DFT results

compound & symmetry & system & theory & remark & base-10 logarithm of the defect diffusivity in cm²/s at 300 °C \\
\hline
AlPt & P2$_1$3, cubic & platinum-on-aluminum-site plus aluminum monovacancy pair & RPBE + transition-state theory with r2SCAN vibrations & the same calculation in r2SCAN missed its lab check on diffusion in compounds & -11.7 \\